H-terminated Si(110) (apart from the reaction site), band of the antisymmetric deformation of SiH3 bonded to Si (2 modes per cell) at the reacting site after the step SiH3Cl(g) → SiH3* + Cl* (at two bonded surface atoms (bare Si and bare Si)), cell area 1.3 nm² | r²SCAN+rVV10 (remark: the product may have lower forms) | intensity-weighted ⟨ν̃_harm⟩: 937 1/cm | harmonic wavenumber with deuterium substituted for hydrogen: 672 1/cm